DFT results

| Crystal | Space group | System | Method | Remark | Result |
|---|---|---|---|---|---|
| tetragonal RuNiAl2 (1 1 0) surface | P4/mmm, No. 123 | 8.5 Å thick layer | vdW-DF-cx | doubtful: it includes the strain energy of another functional's geometry | γ_surf 2.4 J/m² |
| monoclinic Mg3Zn2O5 | C2/m, No. 12 | - | SevenNet-l3i5 (machine-learned potential) | - | cell volume per atom 10 Å³/atom |
| monoclinic Ge3SiO8 | C2, No. 5 | Sb_Ge center (site 2 of 2), 1 out of 6 | mBJ | - | total magnetic moment per cell 1 μ_B; largest local magnetic moment (spin contribution) 0.260 μ_B |
| orthorhombic Hf2SiGeO8 | Cmmm, No. 65 | - | MACE-MPA-0 (machine-learned potential) | - | Hill shear modulus 115.6 GPa; polycrystalline Young's modulus (Hill) 293.4 GPa; highest Gamma-point phonon wavenumber of the calculated cell 802.2 1/cm; VRH Poisson's ratio 0.269; longitudinal sound velocity vl (polycrystalline) 6.943 km/s; aggregate shear-wave velocity VS 3.901 km/s |
| 1T-VTe2 | P-3m1, No. 164 | - | DFT (LDA) | - | DOS within ~0.2 eV of EF 0.895 states/eV per atom; average Fermi velocity 2.900 10⁵ m/s; largest local magnetic moment (spin contribution) 0.000 μ_B; spin polarization near EF 0.76 % |
| hexagonal NbW3S8 | P-6m2, No. 187 | V_S^{×} center (site 2 of 4), 36-atom simulation cell | revPBE | doubtful: the average over energy may be far from the value at the Fermi level itself, and can even change the other way | DOS within ~0.4 eV of EF 0.206 states/eV per atom |
| orthorhombic CoWP (1 0 0) surface | Pnma, No. 62 | 11.6 Å thick layer | rev-vdW-DF2 | - | work function 5.2 eV |
| tetragonal Ti2CN (1 1 0) surface | P4/mmm, No. 123 | 4.3 Å thick layer | DFT (LDA) | doubtful: it includes the strain energy of another functional's geometry | γ_surf 2.1 J/m² |
| monoclinic Ga3Al3As3Bi2Sb (0 1 0) surface | Cm, No. 8 | 19.2 Å thick layer | LAK | - | calculated energy band gap 0.6 eV |
| tetragonal Pb3SeTe2 (1 1 0) surface | I4/mmm, No. 139 | 6.3 Å thick layer | PBE+rVV10L | - | conduction band minimum below the vacuum level 3.4 eV |
| triclinic CsKAs2F12 | P-1, No. 2 | Si_As center, 25% Si doping | DFT (r2SCAN) | - | total magnetic moment per cell 1 μ_B; largest local magnetic moment (spin contribution) 0.171 μ_B |
| orthorhombic TaVO5 | Pnma, No. 62 | Sn_Ta center, 1 out of 4 | hybrid DFT (HSE06) | doubtful | total magnetic moment per cell 0.998 μ_B |
| bcc W (1 1 1) surface | - | 10.1 Å thick layer | r2SCAN+SOC | - | D(EF) 0.711 states/eV per atom |
| antifluorite Na2Se | Fm-3m | (110) surface, 9.7 Å film | DFT-PBEsol | - | ionization potential (IP) 4.6 eV |
| orthorhombic CSi2 (1 0 0) surface | Imm2, No. 44 | 9.7 Å thick layer | DFT (r2SCAN) | - | conduction band minimum below the vacuum level 4.9 eV |
| R8 Ge | R-3 | Sn substituting for Ge (site 1 of 2), 6.25% Sn | GFN1-xTB (tight binding) | - | DOS within ~0.4 eV of EF 0.210 states/eV per atom |
| InAlPAs | Pmm2 | - | DFT-PBEsol | - | bulk modulus 70 GPa |
| orthorhombic HfTiGe2O8 | Immm, No. 71 | V_O^{×} center (next to 2 Ge and 1 Hf), pure-element reservoirs, 36-atom supercell | DFT-PBE | doubtful: it includes the strain energy of another functional's geometry | ΔEf 4.0 eV |
| Co | - | (001)-oriented slab, ≈9 Å thick, Co → Cu substitution at the outermost Co sites | DFT-PBE | - | net spin moment 1.0 μB/atom |
| monoclinic Al4GeO8 (0 0 1) surface | C2/m, No. 12 | 7.6 Å thick layer | DFT-PBEsol | - | ionization potential (IP) 6.7 eV |
| tetragonal LaC2 (1 1 0) surface | - | 14.0 Å thick layer | DFT-PBE | - | work function 2.4 eV |
| CdSnCl6 | - | neutral Sn vacancy in a sheet, 32-atom cell, from the pure elements | PET-OMat-S+D3(BJ) (machine-learned potential) | - | ΔEf 8.8 eV |
| monoclinic Ge5SiN8 | Pm, No. 6 | V_Ge^{×} center (site 1 of 5), 28-atom simulation cell | DFT (r2SCAN) | - | total magnetic moment per cell 4 μ_B; largest local magnetic moment (spin contribution) 0.680 μ_B |
| monoclinic VSn2S2Se4 | C2/m, No. 12 | two-dimensional structure, 1L nanosheet | DFT-PBEsol | - | work function 5.7 eV |
| monoclinic ZrTiP2Cl2 | Pm, No. 6 | two-dimensional structure, 1L nanosheet | hybrid DFT (HSE06) | doubtful | conduction band minimum below the vacuum level 4.5 eV |
| tetragonal CdGa2GeN4 | I-4, No. 82 | In_Cd center, +1.5% biaxial strain in the (001) plane, 1/4 doping | PET-OMat-S (machine-learned potential) | - | ΔE_sub -0.3 eV |
| cubic NbO | Pm-3m, No. 221 | B_O center, 1 out of 12 | DFT-PBE | - | DOS within ~0.4 eV of EF 0.334 states/eV per atom |
| beta-Sn3N4 | - | - | MACE-MPA-0 (machine-learned potential) | without LO-TO splitting | highest-frequency Γ mode without LO–TO splitting 704 1/cm |
| orthorhombic W2MoSi6 (0 0 1) surface | Immm, No. 71 | 19.4 Å thick layer | PET-OMat-S (machine-learned potential) | - | γ_surf 2.6 J/m² |
| rhombohedral Ga3Al2As5 | R3m, No. 160 | Ga_As^{×} center (site 1 of 5), 40-atom simulation cell | revPBE+D3(BJ) | - | total magnetic moment per cell 0.092 μ_B; largest local magnetic moment (spin contribution) 0.010 μ_B |
| cubic NiCu2Al (1 1 0) surface | F-43m, No. 216 | 6.0 Å thick layer | EAM (force field) | - | γ_surf 1.4 J/m² |
| cubic MgAl2 | Fd-3m, No. 227 | Al_Mg^{×} center, 48-atom simulation cell | DFT-PBE | - | DOS within ~0.4 eV of EF 0.388 states/eV per atom |